Simulation summary

| Crystal | Symmetry | Theory | Result |
|---|---|---|---|
| Hf2CrPd | P4/mmm | DFT (r2SCAN) | Hf 5d orbital occupancy per atom 3.0; band center ε_5d − EF of occupied Hf states -2.37 eV; Cr 3d orbital occupancy per atom 5.2; band center ε_3d − EF of occupied Cr states -1.75 eV; Pd 4d orbital occupancy per atom 9.2; band center ε_4d − EF of occupied Pd states -4.07 eV |
| LiMnAs2O7 | P1 | r2SCAN+U | O 2p orbital occupancy per atom 5.0; barycentre of the filled part of the O 2p band referenced to the valence band edge Ev -3.30 eV |
| CdI2-type HfTe2 | - | r2SCAN+rVV10 | Hf 5d orbital occupancy per atom 2.8; Te 5s orbital occupancy per atom 1.8; band center ε_5s − EF of occupied Te states -11.30 eV; Te 5p orbital occupancy per atom 4.4; band center ε_5p − EF of occupied Te states -2.88 eV |
| Ba2Au4InSn3 | P-4m2 | DFT (r2SCAN) | In 5p orbital occupancy per atom 2.3; band center ε_5p − EF of occupied In states -2.93 eV; Sn 5s orbital occupancy per atom 1.6; band center ε_5s − EF of occupied Sn states -7.31 eV; Sn 5p orbital occupancy per atom 3.2; band center ε_5p − EF of occupied Sn states -2.76 eV |
| Cs5Sb2Br2 | Cmce | r2SCAN+rVV10 | Br 4p orbital occupancy per atom 5.8; barycentre of the filled part of the Br 4p band referenced to the valence band edge Ev -3.94 eV |
| Mn(NH3)2Cl2 | C2/m | r2SCAN+U+rVV10 | Cl 3p orbital occupancy per atom 5.7; barycentre of the filled part of the Cl 3p band referenced to the valence band edge Ev -2.70 eV |
| La3Zn2Al9 | Immm | DFT (r2SCAN) | La 5d orbital occupancy per atom 2.6; band center ε_5d − EF of occupied La states -2.16 eV; La 4f orbital occupancy per atom 0.1; band center ε_4f − EF of occupied La states -1.62 eV; Zn 3d orbital occupancy per atom 9.9; band center ε_3d − EF of occupied Zn states -7.68 eV |
| Ba2MgZn4Sn3 | P-4m2 | DFT (r2SCAN) | Ba 5p orbital occupancy per atom 6.0; band center ε_5p − EF of occupied Ba states -13.73 eV; Zn 3d orbital occupancy per atom 10; band center ε_3d − EF of occupied Zn states -7.51 eV; Sn 5s orbital occupancy per atom 1.7; band center ε_5s − EF of occupied Sn states -7.47 eV |